Computed values

| Compound | Case | Method | Remark | Frozen-atom removal energy (to take neutral F far away with every atom frozen) [eV] |
|---|---|---|---|---|
| F-substituted Si(100)-(2×1):OH,H (0.8 F/nm² replacing OH, originally one OH and one H per dimer with every OH on the same side of the row) | recoil ejection of F from the surface, kick along the outward normal to the F atom, which has 1 F-Si bond to the surface and lies 0.59 Å below the highest atom, 1.18 nm² cell at 0 K | r2SCAN+rVV10 on r2SCAN geometries | the same calculation in r2SCAN missed its lab check on differences between elements' cohesive energies | 5.87 |